wurtzite AlN (P63mc), Ge on Al's site next to a vacancy of N, charge -3, spin 1/2, about Cs symmetry, nucleus: N with 3 Al at 1.79 to 1.81 Å, 2.72 Å from the atom with the most spin, mean of 2 alike / r²SCAN on HSE06 geometries (remark: in a test radical the isotropic part was over 25% off the all-electron value) / isotropic hyperfine parameter A_iso of ¹⁴N 25.6 MHz / dipolar hyperfine coupling T of ¹⁴N (A∥ = A_iso + 2T) 4.88 MHz